Computed values

Q: What does r²SCAN-D4//ωB97X-D3(BJ) give for the gas-phase protolysis SiHCl3 + H2O2 → SiCl3OOH + H2 (remark: the same calculation in ωB97M-V missed its lab check on activation energies)?
A: The activation enthalpy at 298 K (from separated reactants, singlet path) is 112.8 kJ/mol.